{"formula": "VNb₂C₂", "sg": "C2/m", "xc": "HISS", "theoretical band gap [eV]": 0.00}
{"formula": "As2SSe2", "sg": "R-3m", "xc": "HSEsol", "theoretical band gap [eV]": 0.90, "measured": "As2SSe2 (amorphous): optical gap 1.94 eV"}